Calculated properties

Calculations on intact adsorbed HfCp(NMe2)3 on clean (111) surface of iridium (coverage 0.98 per nm²) with r2SCAN on r2SCAN+rVV10 geometries yield a work function of the adsorbate-covered surface of 3.32 eV.

Calculations on intact adsorbed BH3 on Ru(0001)-(2×2) with 0.25 ML of O in hcp sites (coverage 0.99 per nm²) with r2SCAN on r2SCAN+rVV10 geometries (remark: at best metastable, as a reacted form is lower) yield a work function of the adsorbate-covered surface of 5.24 eV.

Calculations on reacted SiCl4 (split into Cl3Si (on Rh) and Cl (on Rh)) on bare Rh(111) (coverage 1.01 per nm²) with r2SCAN on r2SCAN+rVV10 geometries (remark: other products may be lower) yield a work function of the adsorbate-covered surface of 5.13 eV.

Calculations on reacted AlEt3 (split into C2H5Al (on W) and 2 × C2H5 (on W)) on clean (110) surface of tungsten (coverage 0.88 per nm²) with r2SCAN on r2SCAN+rVV10 geometries (remark: other products may be lower) yield a work function of the adsorbate-covered surface of 3.87 eV.